Calculated properties

According to DFT-r2SCAN, diffusion of the pair of substitutional P and a vacancy on Al sites along the Σ5 (310)[001] symmetric tilt grain boundary in θ-CuAl2 (remark: not checked against measurements) has a segregation energy of the defect from the CuAl₂ lattice interior (negative = trapped at the boundary) of -1.39 eV.